DFT results

When GdScO₃ perovskite ((111) film at -2% biaxial strain, space group P21/c, pseudocubic axes a ≤ b ≤ c, single domain at 0 K and fixed strain) is calculated with DFT (LDA) (remark: not checked against measurements), the out-of-plane differential permittivity averaged over fields from −1 to +1 MV/cm is 23.8, the out-of-plane ΔP at 1 MV/cm is 2.02 μC/cm2 and the stored energy density U (E = 1 MV/cm, out of plane) is 1.01 J/cm³. When interstitial H near the interface of Al2O3 on Ge(001) (2.2 Å into the Ge from interface 2, the lower (001) face of Ge against Al2O3, bonded to 1 O at charge +1, bonded to 1 Ge at charge -1) is calculated with TASK (remark: one site in one model; a metastable level in HSE06; the same calculation in HSE06 missed its lab check), the defect level (0/-1) above E_V of germanium is 0.34 eV. When Au(Mg) in cubic ordered Mg₀.₇₅Cd₀.₂₅Te (space group P4̄3m, #215) (an ordered alloy) is calculated with DFT-HSE06, the emission bandwidth at 300 K for electron capture by a center of charge 0 is 0.27 eV. We ran DD-RSH-CAM on an erbium atom occupying a carbon lattice site in Si2CN4 (space group Aea2) (remark: the carriers may be the host's own; this method missed its lab check; 4f levels left out) and found that its (0/1-) level relative to the valence band maximum is 3.74 eV and its (0/1-) level's depth below the conduction band minimum is 3.71 eV. We ran r2SCAN on HSE06 geometries on La on Zr's site next to W on Hf's site in HfZrO4 (space group Pc) (polar orthorhombic phase, Hf and Zr in alternate (001) planes, charge -2, spin 3/2, about C1 symmetry, nucleus: Zr with 7 O at 2.05 to 2.25 Å, 3.38 Å from the atom with the most spin) (remark: not checked against measurements) and found that its quadrupolar coupling constant of ⁹¹Zr is -16.1 MHz. We ran DFT-r2SCAN on an ordered alloy with Fe substituting for 1 of 16 Mo atoms in Mo (space group Im3̄m, #229) (neutral Mo15Fe cell of symmetry Pm-3m, in tension along [100], other stresses relaxed) and found that its transverse strain ε_[010] under an applied tensile strain of 12.5% is -3.4 %, its transverse strain ε_[010] under an applied tensile strain of 13.8% is -3.9 % and its transverse strain ε_[010] under an applied tensile strain of 15% is -4.5 %. When the gas-phase reaction HfH(OMe)3 → Hf(OMe)3 + H is calculated with a collision-limit estimate on r2SCAN-D4//PBE0-D3(BJ) (remark: not checked against measurements), the log10 of an upper bound on the high-pressure rate constant in s⁻¹ at 200 °C is -18.2, the log10 of an upper bound on the high-pressure rate constant in s⁻¹ at 300 °C is -12.0 and the log10 of an upper bound on the high-pressure rate constant in s⁻¹ at 400 °C is -7.6. We ran r2SCAN+rVV10 on a Cl atom (bonded to Si, and to Si of the surface) of intact adsorbed SiCl4 on bare (101̄0) β-Si₃N₄ (coverage 0.76 per nm²) (remark: at best metastable, as a reacted form is lower) and found that its length of the Cl–Si bond is 2.14 Å, its r(Cl_ads–Si_surf) is 2.39 Å and its vertical position with respect to the top non-H surface atom prior to adsorption is 2.5 Å. When gaseous SbCl3(SMe2) (name: trichloro(dimethyl sulfide)antimony) is calculated with B2GP-PLYP-D3(BJ)//ωB97X-D3(BJ) (remark: not checked against measurements), the vertical ionisation energy (VIE) is 8.94 eV, the adiabatic ionization potential (cation consists of loosely bound fragments) is 8.34 eV, the vertical electron affinity is 0.20 eV, the electron affinity E(optimized neutral) − E(optimized anion) is 1.65 eV and the negative-ion vertical detachment energy is 3.35 eV. We ran r2SCAN ΔSCF on Ca on Ga's site next to In on Ga's site in β-Ga2O3 (space group C2/m) (charge -1, on the Ga site with 6 O at 1.94 to 2.07 Å, atom: O with 2 Ga at 1.83 to 2.00 Å, 1 In at 2.17 Å and 1 Ca at 2.27 Å, 2.2 Å from the defect) (remark: such values missed their lab check) and found that its O 1s binding energy shift with respect to the corresponding site in the pristine bulk is -0.81 eV, its ΔE_B(O 1s) relative to the perfect-crystal O site average is -0.71 eV, its initial-state component of the oxygen 1s XPS chemical shift, referenced to the same crystallographic site in the defect-free host is -0.93 eV and its ΔE_B(O 1s) due to final-state effects (vs. the same site in the pristine host) is 0.12 eV. We ran DFT-r2SCAN on an O atom (bonded to 4 In; 2.41 Å from the defect) at interstitial H (charge -1; as H on metal; nearest metals Ga at 1.8 Å, In at 2.0 Å, In at 2.7 Å, Ga at 3.2 Å and In at 3.4 Å) in amorphous In-Ga oxide (In:Ga = 1:2) (remark: not checked against measurements; a learned potential made the glass; usually not the lowest form at this charge; without the cell's charged background, about 0.2 eV higher per unit of positive charge; with the core hole its sign may differ) and found that its O 1s binding energy shift in the initial-state approximation, relative to the O mean in the pristine film is -0.36 eV and its initial-state chemical shift of the O 1s XPS binding energy from the same atom's defect-free value is -0.29 eV. We ran HSE06 ΔSCF on r2SCAN+rVV10 geometries on a surface Hf atom (bonded to H and 6 O; 1.6 Å below the adsorbate-free surface's top heavy atom; one of 2 alike) beside the adsorbed product of the step O-H* + SiH3(NSi2H6) → O-SiH3* + disilazane on hydroxylated m-HfO₂(1̄11) slab with 2.3 singly coordinated and 2.3 bridge-bonded OH groups per nm² of surface (coverage 0.76 per nm²) (remark: its lab check passed, but had no case like this; its calibration, in a metal, may not carry over; the product may have lower forms; less sure for a transition metal in a compound) and found that its BE(Hf 4f7/2) relative to E_vac of the surface prior to adsorption (single-line experimental calibration) is 21.24 eV. When SiH₂I₂* dissociation to SiH₂I* and I* on the Ni/Si-terminated NiSi(111) surface at a preadsorbed PF₃ coverage of 2.6 nm⁻² (1.16 nm² cell) is calculated with optB88-vdW//rev-vdW-DF2 (remark: the same calculation in rev-vdW-DF2 missed its lab check on clean surfaces' barriers; the layer rearranges into a higher form than its reference, and a lower one may exist; any barrier to entering the layer is left out), the saddle-point energy with respect to the gaseous reactant is -0.06 eV. We ran DFT-PBEsol on the band of the Hf-O stretch of OH bonded to Hf (mixed with the bend of OH bonded to Hf; the 2nd highest in wavenumber of 3 such; one mode per cell) at the reacting site before the step Hf-O-H* + GaMe3 → Hf-O-GaMe2* + CH4 (earlier: HfCl4 binds at O-H and loses Cl as HCl, then H2O replaces the grafted group's Cl with OH, releasing HCl (three times)) on SiO₂(101) (α-cristobalite, 4.9 single silanols/nm²) (1.6 nm² cell) (remark: such values missed their lab check in r2SCAN+rVV10; less sure, as it couples to atoms that were held) and found that its ω_harm is 617 1/cm. We ran DFT-r2SCAN on the Fe(Ga)-Fᵢ complex in wurtzite GaN (net spin 3 μB at charge +1 and 4 μB at charge 0, in a metastable form at charge 0) (remark: the same atoms are lower as another defect; may be a broken-symmetry spin state; the pair isn't bound at some charges; from an extrapolated curve; such barriers missed their lab check, and real ones can be far lower) and found that its electron capture barrier from Marcus theory (initial charge state +1) is 1.01 eV, its classical hole capture barrier at charge 0 from the configuration coordinate diagram is 0.04 eV and its hole capture barrier from Marcus theory (initial charge state 0) is 0.05 eV. When an O atom (bonded to 3 In and 1 Zn; 2.75 Å from the defect) at interstitial H (charge +1; as a hydroxyl; nearest metals In at 2.6 Å, In at 2.7 Å, In at 2.8 Å, Zn at 3.0 Å and In at 3.1 Å) in amorphous In-Zn oxide (In:Zn = 1:1) is calculated with DFT-r2SCAN (remark: such values missed their lab check; a learned potential made the glass), the ¹⁷O NMR quadrupolar coupling parameter C_Q is -3.26 MHz and the electric field gradient asymmetry parameter is 0.68.